compound	symmetry	system	method	DOS within ~0.4 eV of EF [states/eV per atom]
intermetallic Y₂Zn₁₇	R3̄m	+1.2% uniaxial strain along [0001]	LDA	0.232
ordered Zr₀.₁₂₅Ti₀.₈₇₅N	C2/m	-0.5% biaxial strain in the (001) plane	vdW-DF-C09	0.391